{"formula": "S impurity at the Σ5 (210)[001] symmetric tilt grain boundary in face-centered cubic Ir", "case": "0.83 nm² per solute atom", "xc": "DFT (r2SCAN)", "remark": "not checked against measurements; the fracture surfaces are metastable", "FS segregation energy with the solute staying at the site exposed by cleavage, substitutional site in bulk Ir as zero (negative = bound) [eV]": -4.70}
{"formula": "Ti at the coincidence interface of Ir(111) with Ti-terminated TiN(111)", "case": "one solute atom per 1.02 nm², matched at 16:13 surface cells, rotated by 13.9°, TiN strained by 0.8% and 0.8%", "xc": "DFT (r2SCAN)", "remark": "not checked against measurements; an idealized interface, with no sites tried inside the TiN; the conductor would break within itself first", "E_seg^FS, solute from a bulk substitutional site in Ir to the TiN fracture surface (negative = binding) [eV]": 3.46}